DFT-HSE06 run on monoclinic Cu2HfSe3 (space group C2/m) finished: theoretical electronic band gap = 1.3 eV
DFT-HSE06 run on monoclinic KAg3TeSe (space group C2/m) finished: theoretical electronic band gap = 0.7 eV